Computed values

Crystal; Space group; System; Theory; Remark; Result
InZr3N; No. 63; neutral vacant Zr site (15-fold site), 30-atom cell; r²SCAN; -; largest host-atom relaxation distance 0.116 Å
Hf3Si; -; (111) surface slab, about 7 Å thick, with Nb for the outermost Hf; r²SCAN; -; work function φ 4.53 eV
GaAg6In; No. 123; -; rVV10; -; DOS within ~0.4 eV of E_F 0.325 states/eV per atom
TiAg3F7; No. 160; Bi-on-Ti substitution, 1 in 4; optB88-vdW; doubtful: it includes the strain energy of another functional's geometry; substitution energy E_sub 6.93 eV
Sn4PtIr3La2; No. 115; neutral vacant Sn site (site 3 of 3), 30-atom cell; GGA-PBEsol; -; DOS within ~0.4 eV of E_F 0.648 states/eV per atom
CrVTa4C4; No. 166; -; PBEsol+DMFT; -; "max. long-lived d moment (PM state) 1.397 μ_B; highest instantaneous on-site magnetic moment of the d electrons 2.272 μ_B"
VZn2AcN4; No. 121; neutral Zn on the N site, 32-atom cell, from the pure elements; HSE; doubtful: it includes the strain energy of another functional's geometry; energy of formation 4.34 eV
VAg2KO4(100) surface; No. 121; 14.5 Å film; HSE; -; electron affinity 3.49 eV
Ga5InP6; No. 25; neutral vacant P site (site 1 of 4), 24-atom cell, from the pure elements; WC; doubtful: it includes the strain energy of another functional's geometry; energy of formation 3.24 eV
CaCr2B6; Immm; -; HSEsol; -; DOS within ~0.4 eV of E_F 0.317 states/eV per atom
Ru3HfSc2; No. 164; neutral Ru on the Hf site, 36-atom cell; r²SCAN; -; "average displacement of first-nearest-neighbor atoms away from the defect site -0.071 Å; largest host-atom relaxation distance 0.092 Å"
Mo2Ti2S5Te3; No. 156; neutral vacant S site (site 4 of 5), 36-atom cell; r2SCAN+SOC; -; DOS within ~0.4 eV of E_F 0.485 states/eV per atom
CoB(110) surface; No. 141; 6.2 Å film; DFT-LDA; -; work function φ 5.54 eV
MoNbO4; No. 119; -; rMS-RPBEl; -; DOS within ~0.2 eV of E_F 0.263 states/eV per atom
Ti6O2N; P42/mnm; -; HSE12s; -; DOS within ~0.4 eV of E_F 0.423 states/eV per atom
PdRhSrP2(100) surface; No. 119; 4.1 Å film; r²SCAN; -; calculated band gap 0.00 eV